crystal & case & theory & remark & gain of s electrons in the atom's sphere (relative to the same atom without the defect) \\
\hline
non-crystalline InGaZnO4 & Zn atom (with a share of the trapped electrons; neighbours O at 2.03, 2.03 and 2.30 Å; nearest metal Ga at 2.55 Å; 5.51 Å from the defect) at interstitial H (charge -1; as a hydroxyl; nearest metals Zn at 2.5 Å, Zn at 2.5 Å, Ga at 2.7 Å, In at 2.9 Å and Ga at 3.0 Å) & DFT-r2SCAN & a learned potential made the glass; it may ionize in a larger cell; metals trap two of the electrons, and in HSE06 such forms are almost never as stable as charge +1 & 0.06 \\
amorphous In-Ga-Zn-O (In:Ga:Zn = 1:2:1) & In atom (with a share of the trapped electrons; neighbours O at 2.11, 2.13, 2.31 and 2.50 Å; nearest metal In at 2.92 Å; 2.64 Å from the defect) at interstitial H (charge -1; as a hydroxyl; nearest metals In at 2.5 Å, In at 2.6 Å, In at 2.6 Å, Ga at 2.9 Å and In at 3.0 Å) & DFT-r2SCAN & a learned potential made the glass; it may ionize in a larger cell; metals trap two of the electrons, and in HSE06 such forms are almost never as stable as charge +1; includes a lasting rearrangement of the glass & 0.18 \\